DFT results

## GaSeH (P1)
rVV10 results
unit-cell edge length a: 3.838 Å
unit-cell parameter b: 3.840 Å
c lattice constant: 10.16 Å
density ρ: 3.834 g/cm^3
mean distance to the closest neighbouring atom: 1.911 Å

## YTiBr6 (No. 146)
rVV10 results
E_f: -1.8 eV/atom